Task: estimate the r2SCAN+rVV10//rev-vdW-DF2 result for the Ru(cyclo[C(CHCH3)CHCHCHCHCH])(CH2CHCHCH2) surface species on (0001)-oriented ruthenium (remark: the same calculation in rev-vdW-DF2 missed its lab check).
Answer: E_f [reference phases: Ru(s), CH4(g), H2(g)] 10.01 eV

Task: estimate the rev-vdW-DF2 result for nitrogen adatom on silicon-precovered molybdenum (110) (16.9 × 10¹⁴ Si atoms/cm²) (cell cross-section 1.12 nm^2) (remark: this method missed its lab check on clean surfaces).
Answer: formation energy referenced to gas-phase NH3 and H2 0.01 eV and ΔE_ads relative to the clean surface (positive = weaker adsorption) 0.96 eV

Q: What does r²SCAN give for self-trapped holes (a peroxide at charge +2) in amorphous InGaZnO4 (cooled at 3 K/ps) (on atoms within a few Å of an O site at the top of the valence band, originally bonded to Ga at 1.82 Å, Zn at 1.89 Å, Zn at 1.90 Å, Fermi level at the conduction band minimum, against the perfect film) (remark: a learned potential made the glass; not checked against measurements, and a related check on crystals missed; one site in one model)?
A: The formation energy of the defect in the +2 charge state is 3.09 eV.